First-principles data

At the PBEsol+DMFT at 600 K with a fixed double counting level, Ti5Mn3Co2 [R-3m] (double counting: fixed, bands: pbesol, kelvin: 600) shows a magnetic ions' share of the states at the poorer edge of the gap by DMFT, taken as 0 if there is no gap or a wide band sets it of 0.00 %.
At the r2SCAN level, IrSiO4 [P21] shows a largest atomic moment of 0.07 μB, a magnetisation of 0.02 T and a size of the spin polarisation at Fermi level of 2 %.